GGA-PBEsol gives Cu₃NbTe₄ in I4̄2m, No. 121 a bulk modulus of 61 GPa.
PET-OMat-S (machine-learned potential) gives Cu₂ZnSiS₂Se₂ in P1, No. 1 a bulk modulus of 71 GPa.
MACE-MPA-0 (machine-learned potential) predicts that TaRuFeTl in F-43m has a bulk modulus of 199 GPa.
optB88-vdW gives delta-AuSn in P63/mmc a bulk modulus of 66 GPa.
PET-OMat-S (machine-learned potential) predicts that Fe₂S₃N in C2/m, No. 12 (50% unlike-species pairs, C2/m ordering) has a bulk modulus of 180 GPa.
r²SCAN predicts that Mo₃Pt₅ in P4/mmm, No. 123 has a bulk modulus of 277 GPa.
PET-MAD-S 1.6 (machine-learned potential) predicts that Ti₂NbN₃ in Immm, No. 71 has a bulk modulus of 265 GPa.
GGA-PBEsol predicts that Na2HI in P4/mmm has a bulk modulus of 17 GPa.